a free-standing (010) film of 6 cation layers cut from non-polar orthorhombic (Pbcn) ZrO2, indexed on a 5.0 × 5.6 × 5.2 Å cell, with 1 H2O taken up on each face per 26 Å² cell by r²SCAN+rVV10 (remark: not checked against measurements; the Pbcn crystal isn't quite a minimum; it may have no barrier to the lower form; only metastable) → interlayer relaxation between cation layers 1 and 2 relative to the bulk (numbered from the surface, averaged over both faces) 1.2 %, interlayer relaxation between cation layers 2 and 3 relative to the bulk (numbered from the surface, averaged over both faces) 1.3 %, interlayer relaxation between cation layers 3 and 4 relative to the bulk (numbered from the surface, averaged over both faces) 1.1 %